- amorphous In-Ga mixed oxide with a molar In-to-Ga ratio of 1:1, O atom (bonded to 2 In and 2 Ga; 3.87 Å from the defect) at an O vacancy holding two H (charge 0; as two H on metals; the missing O was bonded to 3 In and 1 Ga; nearest metals In at 1.9 Å, In at 2.1 Å, Ga at 2.4 Å, In at 2.5 Å and In at 3.9 Å): LAK on r2SCAN geometries (remark: such values missed their lab check; a learned potential made the glass; the sign means little, as η is near 1) ¹⁷O quadrupolar coupling constant C_Q -2.05 MHz